Within r2SCAN+rVV10, the reaction Mo(CO)3(cht·H)* + H2 → MoH(CO)3(cht·H)* + H* (with that H on an atom that held the fragment) on methylated amorphous SiO2 (a model of SiOCH), with 2.8 Si-CH3 and 1.4 OH per nm², carrying the product of O-H* + Mo(cht)(CO)3 → O-Mo(CO)3(cht·H)* (1.45 nm² surface unit cell) (remark: a product has no bond to the surface, and might desorb; one patch of a glass that a learned potential made; other bonds change too; the precursor's own reaction is doubtful; the slab may have a lower form) is found to have a d_H-O (new bond, product state) of 0.97 Å and a d_Mo-H (new bond, product state) of 1.74 Å.
Within r2SCAN+rVV10, the reaction HfCl4 → HfCl3* + Cl* at a full inhibitor layer of phenylphosphonic acid (bound by PhPO3H2 → PC6H6O3* + ½ H2; 2.0 per nm²) on bare W(110) surface (1.48 nm² surface unit cell) is found to have a r‡(Hf–Cl) for the reacting atoms of 3.42 Å and a r‡(Cl–W) for the reacting atoms of 2.42 Å.
Bis(ethylcyclopentadienyl)ruthenium adsorbed on a full inhibitor layer of (3-aminopropyl)triethoxysilane (bound by APTES → SiC9H22NO3* + ½ H2; 1.3 per nm²), less one molecule per cell, on bare Ru(0001) surface (1.57 nm² surface unit cell) was studied in optB88-vdW//r2SCAN+rVV10 (remark: not checked against measurements), where its adsorption energy of the intact molecule, negative when bound equals -1.43 eV.
The reaction [C2H6N]* + Ru(cymene)(chd) → [C2H6N]Ru(cymene)* + chd (Ru(cymene)(chd) = (1,3-cyclohexadiene)(p-cymene)ruthenium) at a full inhibitor layer of bis(dimethylamino)dimethylsilane (bound by SiMe2(NMe2)2 → SiC4H12N* + C2H6N*; 1.1 per nm²), less one molecule per cell, on clean TiN(100) (A = 1.78 nm², P = 10 Pa) was studied in transition-state theory on r2SCAN+rVV10 (remark: not checked against measurements; from a constrained structure, not a true saddle; its electronic state is in doubt; with estimated vibrations), where its log10 of the prefactor of the reaction from the adsorbed state in s⁻¹ at 250 °C equals 12.6 and its log10 of the surface reaction rate constant relative to the adsorbed state, k in s⁻¹, T = 250 °C equals -25.5.
The initial uptake of methoxo(methyl)bis(methylcyclopentadienyl)hafnium with no inhibitor on bare Cu(111) versus amorphous Si2N2O with 1.7 NH2, 3.4 OH and 3.4 NH per nm² (precursor at 10 Pa) was studied in transition-state theory on optB88-vdW//r2SCAN+rVV10 (no better than guessing on published processes) (remark: r2SCAN+rVV10 missed its lab check on sticking probabilities; first steps on ideal surfaces, not a film's selectivity; one patch of a glass that a learned potential made; the limits are for a further step that takes 1 s or no time; the slab has a lower form; this approach missed its lab check on selectivity; uptake on Cu(111) may be too high), where its lower bound on the orders of magnitude by which uptake is faster on Cu(111) than on Si2N2O at 150 °C equals -9.9, its lower bound on the orders of magnitude by which uptake is faster on Cu(111) than on Si2N2O at 250 °C equals -8.1, its lower bound on the orders of magnitude by which uptake is faster on Cu(111) than on Si2N2O at 350 °C equals -6.8, its upper limit of log10(R_Cu(111)/R_Si2N2O) for uptake at 150 °C equals -1.7, its upper limit of log10(R_Cu(111)/R_Si2N2O) for uptake at 250 °C equals -1.5 and its upper limit of log10(R_Cu(111)/R_Si2N2O) for uptake at 350 °C equals -1.2.
Tetrakis(ethylmethylamido)hafnium adsorbed on a-HfO2 slab with 6.7 surface OH per nm² (1.19 nm² surface unit cell) was studied in transition-state theory on ωB97M-V//r2SCAN+rVV10 (remark: not checked against measurements; crowded by its periodic images; includes a rearrangement of the surface; one patch of a glass that a learned potential made), where its Ea(molecular desorption, 250 °C) in the Arrhenius rate law equals 2.25 eV, its 150 °C rate constant for desorption as the intact molecule, as log10(k/s⁻¹) equals -3.5, its 250 °C rate constant for desorption as the intact molecule, as log10(k/s⁻¹) equals 1.6, its 350 °C rate constant for desorption as the intact molecule, as log10(k/s⁻¹) equals 5.1 and its 450 °C rate constant for desorption as the intact molecule, as log10(k/s⁻¹) equals 7.6.
MoCl5 adsorbed on a full inhibitor layer of ethanol (bound by EtOH + OH* → C2H5O* + H2O; 3.4 per nm²), less one molecule per cell, on amorphous WO3 with an OH density of 4.1 nm⁻², as a model of native W oxide (1.46 nm² surface unit cell) was studied in optB88-vdW//r2SCAN+rVV10 (remark: not checked against measurements; one patch of a glass that a learned potential made), where its adsorption energy of the intact molecule, negative when bound equals -1.11 eV.
Within transition-state theory on r2SCAN+rVV10, bis(ethylcyclopentadienyl)ruthenium adsorbed on a full inhibitor layer of (dimethylamino)trimethylsilane (bound by SiMe3(NMe2) + H* → SiC3H9* + C2H7N; 3.3 per nm²) on Si0.5Ge0.5(100) with OH on the Si end and H on the Ge end of each dimer, placed on alternate sides of the row (1.22 nm² surface unit cell) (remark: not checked against measurements; one random arrangement of the alloy; with estimated vibrations) is found to have a 150 °C rate constant for desorption as the intact molecule, as log10(k/s⁻¹) of 12.8.
Within transition-state theory on ωB97M-V//r2SCAN+rVV10, the reaction Ru(EtCp)2 → Ru(EtCp)* + EtCp* (Ru(EtCp)2 = bis(ethylcyclopentadienyl)ruthenium) at a full inhibitor layer of aniline (bound by aniline → C6H6N* + H*; 2.7 per nm²), less one molecule per cell, on bare a-Al2O3 (A = 1.11 nm², P = 10 Pa) (remark: not checked against measurements; an unconfirmed saddle; crowded by its periodic images; one patch of a glass that a learned potential made; the product can fall back, so it assumes a further step that takes 1 s; with estimated vibrations) is found to have a log₁₀ of the net reaction rate per surface site (s⁻¹) at 150 °C, side reactions ignored of -45.1, a log₁₀ of the net reaction rate per surface site (s⁻¹) at 250 °C, side reactions ignored of -36.9 and a log₁₀ of the net reaction rate per surface site (s⁻¹) at 350 °C, side reactions ignored of -33.1.
Within optB88-vdW//r2SCAN+rVV10, the reaction [C6H5N]H* + Hf(NMe2)4 → [C6H5N]Hf(NMe2)3* + HNMe2 (Hf(NMe2)4 = tetrakis(dimethylamido)hafnium) at a full inhibitor layer of aniline (bound by aniline → C6H6N* + ½ H2; 3.7 per nm²) on bare Cu(110) surface (1.08 nm² surface unit cell) (remark: not checked against measurements) is found to have an adsorbed-product state energy with respect to the isolated reactants of 0.38 eV.
The reaction [C2H5O]* + Ru(tmm)(CO)3 → [C2H5O]Ru(tmm)(CO)2* + CO (Ru(tmm)(CO)3 = tricarbonyl(trimethylenemethane)ruthenium) at a full inhibitor layer of ethanol (bound by EtOH + OH* → C2H5O* + H2O; 3.4 per nm²), less one molecule per cell, on OH-terminated a-MoO3 (4.1 OH/nm²) as a model for molybdenum native oxide (A = 1.46 nm², P = 10 Pa) was studied in transition-state theory on HSE06-D3(BJ)//r2SCAN+rVV10 (remark: not checked against measurements; from a constrained structure, not a true saddle; one patch of a glass that a learned potential made; with estimated vibrations), where its log10 of the surface reaction rate constant relative to the adsorbed state, k in s⁻¹, T = 250 °C equals -7.6.
Within transition-state theory on ωB97M-V//r2SCAN+rVV10, HfCl4 adsorbed on a full inhibitor layer of (3-aminopropyl)triethoxysilane (bound by APTES → SiC9H22NO3* + H*; 1.7 per nm²) on amorphous Si3N4, surface groups: 4.3 NH2/nm² + 4.3 NH/nm² (A = 1.16 nm², P = 10 Pa) (remark: not checked against measurements; one patch of a glass that a learned potential made; the reference layer relaxed to a lower form; the slab has a lower form; with estimated vibrations) is found to have a log10 of the equilibrium site occupancy (fraction of sites) by the intact molecule at 250 °C, neglecting reactions of 0.0.
Bis(ethylcyclopentadienyl)ruthenium adsorbed on Mo(110)-(2×1)-O (0.5 ML, threefold hollow sites) (1.12 nm² surface unit cell) was studied in transition-state theory on r2SCAN+rVV10 (remark: not checked against measurements), where its Ea(molecular desorption, 250 °C) in the Arrhenius rate law equals 1.05 eV, its log10(A_des / s⁻¹) for molecular desorption at 250 °C equals 17.4, its 150 °C rate constant for desorption as the intact molecule, as log10(k/s⁻¹) equals 4.9, its 250 °C rate constant for desorption as the intact molecule, as log10(k/s⁻¹) equals 7.3, its 350 °C rate constant for desorption as the intact molecule, as log10(k/s⁻¹) equals 8.9 and its 450 °C rate constant for desorption as the intact molecule, as log10(k/s⁻¹) equals 10.0.
Methoxo(methyl)bis(methylcyclopentadienyl)hafnium adsorbed on H–Si(110) (every top-layer Si singly H-terminated) (1.25 nm² surface unit cell) was studied in transition-state theory on rev-vdW-DF2//r2SCAN+rVV10 (remark: not checked against measurements), where its 150 °C rate constant for desorption as the intact molecule, as log10(k/s⁻¹) equals 12.5.
The reaction Ru(C6H6)* + H2 → RuH(C6H6·H)* on hydroxylated monoclinic ZrO2(-111), with 4.5 bridging OH per nm², carrying the product of Ru(C6H6)(chd) → Ru(C6H6)* + chd (1.33 nm² surface unit cell) was studied in rev-vdW-DF2//r2SCAN+rVV10 (remark: not checked against measurements; a lower path may exist), where its activation energy from the adsorbed state equals 0.52 eV and its transition-state energy relative to the separated reactants equals 0.38 eV.
The reaction Hf(NMe2)4 → C8H23HfN4* + H* (by C-H scission; Hf(NMe2)4 = tetrakis(dimethylamido)hafnium) at a full inhibitor layer of pyridine (bound by pyridine → C5H4N* + H*; 3.8 per nm²), less one molecule per cell, on bare C54-TiSi2(001) (1.57 nm² cell, gas at 10 Pa) was studied in transition-state theory on r2SCAN+rVV10 (remark: not checked against measurements; from a constrained structure, not a true saddle; its electronic state is in doubt; the slab has a lower form; with estimated vibrations), where its log10 of the surface reaction rate constant relative to the adsorbed state, k in s⁻¹, T = 250 °C equals -7.7, its log10(k_−1/s⁻¹) for the reverse step at 250 °C equals 4.2 and its log10 of the reactive sticking coefficient at 250 °C equals -18.7.